With r2SCAN on HSE06 geometries, we obtain for Sr_{Hf} in HfZrO4 [No. 7] (polar orthorhombic phase, Hf and Zr in alternate (001) planes, charge -1, spin 1/2, about C1 symmetry, nucleus: Sr with 8 O at 2.32 to 3.06 Å, part of the defect, 2.34 Å from the atom with the most spin) (remark: this charge is never the stable one; the isotropic part lacks core polarization) a ⁸⁷Sr Fermi contact constant a of -23.9 MHz and a b(⁸⁷Sr) (hyperfine convention A∥ = a + 2b) of -6.91 MHz.

With r2SCAN on HSE06 geometries, we obtain for Sr_{Ga} in monoclinic Ga2O3 (charge 0, spin 1/2, on the Ga site with 6 O at a mean 2.00 Å, about C1 symmetry, nucleus: Sr with 7 O at 2.25 to 2.95 Å, part of the defect, 2.39 Å from the atom with the most spin) (remark: a lower, rearranged state exists; the isotropic part lacks core polarization) a ⁸⁷Sr Fermi contact constant a of -3.74 MHz and a b(⁸⁷Sr) (hyperfine convention A∥ = a + 2b) of -5.39 MHz.

Calculations on Sr on La's site next to Y on La's site in hexagonal La2O3 [P-3m1] (charge 0, spin 1/2, about C1 symmetry, nucleus: Sr with 7 O at 2.42 to 2.88 Å, part of the defect, 2.72 Å from the atom with the most spin) with HSE06 hybrid DFT (remark: a lower, rearranged state exists; the isotropic part lacks core polarization) yield a ⁸⁷Sr Fermi contact constant a of 6.86 MHz and a b(⁸⁷Sr) (hyperfine convention A∥ = a + 2b) of 0.41 MHz.

With r2SCAN on HSE06 geometries, we obtain for Co_{Ti} in tetragonal SrTiO3 [No. 140] (charge +1, spin 1, about C1 symmetry, nucleus: Sr with 12 O at 2.66 to 2.87 Å, 3.33 Å from the atom with the most spin, mean of 3 alike) (remark: a lower, rearranged state exists; some of the distortion may be the host's own; the isotropic part lacks core polarization) a ⁸⁷Sr Fermi contact constant a of -1.27 MHz and a b(⁸⁷Sr) (hyperfine convention A∥ = a + 2b) of -0.29 MHz.